Task: estimate the r2SCAN+rVV10 result for tetragonal P42/nmc ZrO₂ (pinned to the (101) surface mesh of the polar phase at +2% biaxial strain, own lowest-energy film orientation).
Answer: half the trace of the in-plane stress tensor (tensile positive) 4.4 GPa